At the r²SCAN+rVV10 level, the reaction Al-O + H2 → Al-H + H-O of one molecule with one Al-O bond in a-Al3O3N (one typical 1.84 Å Al–O bond, bonded neighbours: 3 O and 1 N for the target Al, 3 Al for the outgoing O, whose back-bonds lie at 112° and 141° to the bond) (remark: a learned potential made the glass; other bonds change too; the molecule falls apart with no barrier) shows a zero-point vibrational energy correction to the reaction energy (isolated molecule and bare glass as reactants) of 0.28 eV. According to r²SCAN+rVV10, the reaction GeH3C4H9(g) → GeH2C4H9* + H* (dissociative adsorption) at neighbouring atoms of two dimers in one row (bare Si and bare Si) on pristine Si(001)(2×1) (slab area 2.36 nm² per cell) (remark: a state with two lone dangling bonds may have a lower, spin-polarized form) has a ZPE(product) − ZPE(separated reactants) of 0.03 eV. According to r²SCAN+rVV10, the reaction Ca-O + HF → Ca-F + H-O of one molecule with one Ca-O bond in amorphous CaMgSi2O6 (at one 2.26 Å bond picked as typical, with the attacked Ca bonded to 6 O, and the leaving O to 1 Si and 3 Ca at angles of 90°, 117° and 127° to the bond) (remark: a learned potential made the glass; other bonds change too; the molecule falls apart with no barrier; the attacked bond doesn't fully break; includes a lasting rearrangement of the glass) has a zero-point vibrational energy correction to the reaction energy (isolated molecule and bare glass as reactants) of 0.10 eV. At the r²SCAN+rVV10 level, the reaction Ga(CH3)3(g) → Ga(CH3)2* + CH3* (dissociative adsorption; Ga(CH3)2 goes to the In adatom and CH3 to the In rest atom) at an adatom and the nearest rest atom (bare In and bare In) on InN (0001) surface, 2×2, In adatoms, otherwise adsorbate-free (periodic surface cell, 1.30 nm²) shows a difference in zero-point energy between the product and the separated reactants (product minus reactants) of 0.00 eV. At the r²SCAN+rVV10 level, the reaction O-AlEt2* + H2O → O-AlEt(OH)* + C2H6 (co-reactant's ligand exchange; following O-H* + AlEt3 → O-AlEt2* + C2H6; the grafted Al is bonded to two O of the surface) on hydroxylated monoclinic ZrO2(-111), with 4.5 bridging OH per nm² (1.33 nm² cell) (remark: other bonds change too) shows a ZPE(separated products) − ZPE(separated reactants) of 0.09 eV. At the r²SCAN+rVV10 level, the reaction Si-O + H2 → Si-H + H-O of one molecule with one Si-O bond in a-Al2SiO5 (for one 1.57 Å Si–O bond chosen for a low-energy transition state, attacked Si bonded to 4 O, leaving O bonded to 1 Si and 1 Al with a bond angle of 121°) (remark: a learned potential made the glass; the attacked bond doesn't fully break) shows a zero-point vibrational energy correction to the reaction energy (isolated molecule and bare glass as reactants) of 0.25 eV. At the r²SCAN+rVV10 level, the reaction GeH3(g) + H* → GeH4(g) (abstraction by a radical) at a surface Ge atom on (110) face of germanium capped with hydrogen atoms (periodic surface cell, 1.36 nm²) shows a change in zero-point energy from the separated reactants to the separated products of 0.06 eV. According to r²SCAN+rVV10, the reaction Ti(NMe2)4 → Ti(NMe2)3* + NMe2* (dissociative adsorption) on RuO2(110) surface, no adsorbates or surface termination groups (periodic surface cell, 1.18 nm²) (remark: other bonds change too; r2SCAN+rVV10's magnetism here may be an artefact) has a difference in zero-point energy between the product and the separated reactants (product minus reactants) of -0.02 eV. According to r²SCAN+rVV10, the reaction Nb-O + HCl → Nb-Cl + H-O of one molecule with one Nb-O bond in a-Nb2O5 (attack at the Nb of one NbO5 unit, 1.87 Å bond picked for low final-state energy, leaving O shared by 2 Nb with a bridging angle of 111°) (remark: a learned potential made the glass; other bonds change too; the molecule splits at another bond first; the attacked bond doesn't fully break) has a zero-point vibrational energy correction to the reaction energy (isolated molecule and bare glass as reactants) of 0.16 eV. According to r²SCAN+rVV10, the etch step ClF3(g) → ClF (near the surface, with no covalent bond to it) + F (on 1 As) + F (on 1 In) (ClF3 breaking its Cl-F bond) on uncovered In0.5Ga0.5As (110) crystal face (supercell cross-section 1.46 nm²) (remark: a lower product lies off this path; the alloy is an ordered stand-in) has a ΔE_ZPE for forming the product from the separated reactants of -0.02 eV. According to r²SCAN+rVV10, the reaction Sn-O + CH3OH → Sn-OCH3 + H-O of one molecule with one Sn-O bond in a-SnO2 (one representative bond, d(Sn–O) = 2.11 Å, forming ∠Sn–O–Sn = 104° and 104°, attacked Sn bound to 6 O, leaving O to 3 Sn) (remark: a learned potential made the glass; other bonds change too; the molecule falls apart with no barrier; includes a lasting rearrangement of the glass) has a zero-point vibrational energy correction to the reaction energy (isolated molecule and bare glass as reactants) of 0.13 eV. According to r²SCAN+rVV10, the etch step (*NH)2(*O)Si(OH) + HF(g) + H2O(g) → (*NH)2(*O)SiF + H2O(g) + H2O(g) (HF replacing OH, with H2O as the proton's relay) on amorphous Si2N2O surface with 1.7 NH2/nm², 3.4 OH/nm² and 3.4 NH/nm² (reacting Si: initial d(Si-O) = 1.62, 1.66 Å, d(Si-N) = 1.70, 1.73 Å, 1.62 Å bond broken, 1.18 nm² supercell) (remark: its edge-sharing tetrahedra may be unusually reactive; one patch of a glass that a learned potential made; one site of one small amorphous model; the surface is metastable, as it has a lower form) has a ZPE(separated products) − ZPE(separated reactants) of 0.01 eV.